Calculated properties

- dried a-SiO2 substrate with strained Si exposed at the surface and free OH at 1.4 groups/nm², MoOCl4 adsorbed, 1.45 nm² cell: r2SCAN+rVV10 (remark: one patch of a glass that a learned potential made; the slab has a lower form) supercell dipole moment change due to adsorption, positive when the positive end points to the vacuum 0.26 e Å, zero-point energy correction to the adsorption energy 0.01 eV, adsorption entropy from harmonic vibrational frequencies at 250 °C and 1 bar -183 J/(mol K)
- bare W(110), isopropanol adsorbed, 1.13 nm² cell: r2SCAN+rVV10 supercell dipole moment change due to adsorption, positive when the positive end points to the vacuum 0.68 e Å, work function change upon adsorption -1.10 eV, zero-point energy correction to the adsorption energy 0.01 eV, adsorption entropy from harmonic vibrational frequencies at 250 °C and 1 bar -154 J/(mol K)
- pristine (100) surface of TiN, MoCl5 adsorbed, 1.16 nm² cell: r2SCAN+rVV10 supercell dipole moment change due to adsorption, positive when the positive end points to the vacuum -1.54 e Å, work function change upon adsorption 2.36 eV, zero-point energy correction to the adsorption energy 0.04 eV, adsorption entropy from harmonic vibrational frequencies at 250 °C and 1 bar -214 J/(mol K)
- a-Al2O3 slab with 7.2 surface OH per nm², Ge2H6 adsorbed, 1.11 nm² cell: r2SCAN+rVV10 (remark: includes a surface proton's move; one patch of a glass that a learned potential made; the slab has a lower form) supercell dipole moment change due to adsorption, positive when the positive end points to the vacuum -0.03 e Å, zero-point energy correction to the adsorption energy 0.05 eV
- a-Ta2O5 slab with 4.7 surface OH per nm², H2 adsorbed on a full inhibitor layer of acetic acid (bound by AcOH + OH* → C2H3O2* + H2O; 3.9 per nm²), 1.27 nm² cell: r2SCAN+rVV10 (remark: one patch of a glass that a learned potential made; the reference surface relaxed to a lower form; the slab has a lower form) supercell dipole moment change due to adsorption, positive when the positive end points to the vacuum 0.01 e Å, zero-point energy correction to the adsorption energy 0.05 eV, adsorption entropy from harmonic vibrational frequencies at 250 °C and 1 bar -74 J/(mol K)
- hydroxylated m-ZrO2(-111) with 4.5 bridging OH/nm², H2O adsorbed on a full inhibitor layer of butanethiol (bound by BuSH + OH* → C4H9S* + H2O; 3.0 per nm²), 1.33 nm² cell: r2SCAN+rVV10 supercell dipole moment change due to adsorption, positive when the positive end points to the vacuum 0.16 e Å, zero-point energy correction to the adsorption energy 0.10 eV, adsorption entropy from harmonic vibrational frequencies at 250 °C and 1 bar -149 J/(mol K)
- Si(100)-(2×1):H with one H per dimer atom, AsH3 adsorbed, 1.18 nm² cell: r2SCAN+rVV10 supercell dipole moment change due to adsorption, positive when the positive end points to the vacuum 0.03 e Å, zero-point energy correction to the adsorption energy 0.03 eV, adsorption entropy from harmonic vibrational frequencies at 250 °C and 1 bar -120 J/(mol K)
- a-Si3N4 slab terminated by NH2 (4.3 nm⁻²) and NH (4.3 nm⁻²), AlCl3 adsorbed, 1.16 nm² cell: r2SCAN+rVV10 (remark: one patch of a glass that a learned potential made; the slab has a lower form) supercell dipole moment change due to adsorption, positive when the positive end points to the vacuum -1.02 e Å, zero-point energy correction to the adsorption energy 0.05 eV, adsorption entropy from harmonic vibrational frequencies at 250 °C and 1 bar -171 J/(mol K)
- amorphous Si2N2O (1.7 NH2/nm², 3.4 OH/nm², 3.4 NH/nm²), tetrakis(dimethylamido)hafnium adsorbed, 1.18 nm² cell: r2SCAN+rVV10 (remark: crowded by its periodic images; one patch of a glass that a learned potential made; the adsorbed molecule has a nearly broken bond; the slab has a lower form) supercell dipole moment change due to adsorption, positive when the positive end points to the vacuum 0.22 e Å, zero-point energy correction to the adsorption energy 0.22 eV, adsorption entropy from harmonic vibrational frequencies at 250 °C and 1 bar -316 J/(mol K)
- amorphous MoO3 with 4.1 OH per nm² (a model of molybdenum's native oxide), trimethoxy(propyl)silane adsorbed, 1.46 nm² cell: r2SCAN+rVV10 (remark: one patch of a glass that a learned potential made) supercell dipole moment change due to adsorption, positive when the positive end points to the vacuum 0.37 e Å, zero-point energy correction to the adsorption energy 0.04 eV, adsorption entropy from harmonic vibrational frequencies at 250 °C and 1 bar -223 J/(mol K)
- a-TiO2 slab with 4.1 surface OH per nm², H2 adsorbed on a full inhibitor layer of trimethoxy(propyl)silane (bound by Si(nPr)(OMe)3 + H* → SiC5H13O2* + CH4O; 2.0 per nm²), 1.46 nm² cell: r2SCAN+rVV10 (remark: one patch of a glass that a learned potential made) supercell dipole moment change due to adsorption, positive when the positive end points to the vacuum 0.04 e Å, zero-point energy correction to the adsorption energy 0.10 eV, adsorption entropy from harmonic vibrational frequencies at 250 °C and 1 bar -99 J/(mol K)
- bare Cu(111), pentanenitrile adsorbed, 0.88 nm² cell: r2SCAN+rVV10 supercell dipole moment change due to adsorption, positive when the positive end points to the vacuum 0.83 e Å, work function change upon adsorption -1.70 eV, zero-point energy correction to the adsorption energy 0.00 eV, adsorption entropy from harmonic vibrational frequencies at 250 °C and 1 bar -171 J/(mol K)
- a-HfO2 slab with 6.7 surface OH per nm², trimethylindium adsorbed, 1.19 nm² cell: r2SCAN+rVV10 (remark: one patch of a glass that a learned potential made) supercell dipole moment change due to adsorption, positive when the positive end points to the vacuum -0.33 e Å, zero-point energy correction to the adsorption energy 0.05 eV, adsorption entropy from harmonic vibrational frequencies at 250 °C and 1 bar -196 J/(mol K)
- bare Pt(111), (benzene)(1,3-cyclohexadiene)ruthenium adsorbed, 1.07 nm² cell: r2SCAN+rVV10 (remark: a lower, reacted state exists; its electronic state is in doubt) supercell dipole moment change due to adsorption, positive when the positive end points to the vacuum 1.59 e Å, work function change upon adsorption -2.71 eV, zero-point energy correction to the adsorption energy -0.04 eV, adsorption entropy from harmonic vibrational frequencies at 250 °C and 1 bar -207 J/(mol K)
- OH-terminated a-WO3 (4.1 OH/nm²) as a model for tungsten native oxide, bis(acetylacetonato)dioxomolybdenum adsorbed, 1.46 nm² cell: r2SCAN+rVV10 (remark: one patch of a glass that a learned potential made) supercell dipole moment change due to adsorption, positive when the positive end points to the vacuum 0.91 e Å, zero-point energy correction to the adsorption energy 0.02 eV, adsorption entropy from harmonic vibrational frequencies at 250 °C and 1 bar -226 J/(mol K)
- bare C54-TiSi2(001), tetraisopropoxohafnium adsorbed, 1.57 nm² cell: r2SCAN+rVV10 (remark: includes a rearrangement of the surface; the slab has a lower form) supercell dipole moment change due to adsorption, positive when the positive end points to the vacuum 0.44 e Å, work function change upon adsorption -0.53 eV, zero-point energy correction to the adsorption energy 0.03 eV, adsorption entropy from harmonic vibrational frequencies at 250 °C and 1 bar -295 J/(mol K)
- clean Ge(100)-p(2×2) with buckled dimers, PH3 adsorbed, 1.28 nm² cell: r2SCAN+rVV10 supercell dipole moment change due to adsorption, positive when the positive end points to the vacuum 0.45 e Å, zero-point energy correction to the adsorption energy 0.08 eV, adsorption entropy from harmonic vibrational frequencies at 250 °C and 1 bar -132 J/(mol K)
- clean (0001) facet of Ru, H2 adsorbed on a full inhibitor layer of aniline (bound by aniline → C6H6N* + ½ H2; 1.9 per nm²), 1.57 nm² cell: r2SCAN+rVV10 supercell dipole moment change due to adsorption, positive when the positive end points to the vacuum 0.02 e Å, work function change upon adsorption -0.03 eV, zero-point energy correction to the adsorption energy 0.12 eV, adsorption entropy from harmonic vibrational frequencies at 250 °C and 1 bar -116 J/(mol K)
- H-covered Si0.5Ge0.5(100)-(2×1) in which both atoms of every dimer carry one H each, SiH2Cl2 adsorbed, 1.22 nm² cell: r2SCAN+rVV10 (remark: one random arrangement of the alloy) supercell dipole moment change due to adsorption, positive when the positive end points to the vacuum -0.15 e Å, zero-point energy correction to the adsorption energy 0.01 eV, adsorption entropy from harmonic vibrational frequencies at 250 °C and 1 bar -144 J/(mol K)
- H-passivated 4H-SiC(0001) with one H atom per top-layer Si, butanethiol adsorbed, 0.98 nm² cell: r2SCAN+rVV10 (remark: on the hexagonally stacked one of this polytype's two terraces) supercell dipole moment change due to adsorption, positive when the positive end points to the vacuum -0.09 e Å, zero-point energy correction to the adsorption energy 0.01 eV, adsorption entropy from harmonic vibrational frequencies at 250 °C and 1 bar -159 J/(mol K)
- Cu2O(100) with 5.6 bridging OH/nm² (model of native copper oxide), (2,4-dimethylpentadienyl)(ethylcyclopentadienyl)ruthenium adsorbed, 1.43 nm² cell: r2SCAN+rVV10 (remark: crowded by its periodic images) supercell dipole moment change due to adsorption, positive when the positive end points to the vacuum 0.47 e Å, zero-point energy correction to the adsorption energy 0.01 eV, adsorption entropy from harmonic vibrational frequencies at 250 °C and 1 bar -190 J/(mol K)
- bare Mo(110), trimethoxy(phenyl)silane adsorbed, 1.12 nm² cell: r2SCAN+rVV10 (remark: crowded by its periodic images) supercell dipole moment change due to adsorption, positive when the positive end points to the vacuum 1.01 e Å, work function change upon adsorption -1.68 eV, zero-point energy correction to the adsorption energy -0.10 eV, adsorption entropy from harmonic vibrational frequencies at 250 °C and 1 bar -252 J/(mol K)